First-principles data

formula & symmetry & system & functional & result \\
\hline
orthorhombic Fe$_9$PtSn$_2$ & #65 & uniaxial [100] strain of +1.2% & MACE-MPA-0 (machine-learned potential) & energy relative to the unstrained cell 0.975 meV/atom; uniaxial stress, positive in tension 1.862 GPa \\
hexagonal WCo & #187 & lattice parameters set to WRu values & DFT-PBEsol & elastic constant C12 240.5 GPa; elastic constant C13 69.40 GPa; elastic constant C33 285.8 GPa; elastic constant C44 68.91 GPa; largest spin moment on one atom 0.808 μB; Poisson's ratio (Hill average) 0.418 \\
MgSnO2 & P21/m & on the lattice of CdSnO2 & HSE06@PBE & calculated band gap 2.84 eV \\
hexagonal ordered Sn$_{0.5}$Ge$_{0.5}$ & #186 & - & GFN1-xTB (tight binding) & energy relative to the I-4m2 structure 155.8 meV/atom \\